Calculated properties

When neutral antisite sulfur on the gold sublattice in AuHS in Aem2, #39 (supercell size: 48 atoms) is calculated with DFT (PBEsol) (remark: doubtful), the total spin moment per cell is 0.233 μB and the largest on-site spin moment is 0.100 μB. When AsPd8Zn2 (001) in Immm, #71 (6.6 Å thick film) is calculated with PET-OMat-S (machine-learned potential), the E_surf is 1.20 J m-2. We ran HSE06 hybrid DFT on Ni2PdTi3 (101) in P4/mmm, #123 (10.8 Å thick film) and found that its calculated band-gap energy is 0.00 eV. When Ni2Sb2Y (100) in P4/nmm, #129 (8.7 Å thick film) is calculated with OFR2, the density of electronic states g(E) within roughly 0.2 eV on either side of the Fermi level is 0.586 states/eV per atom.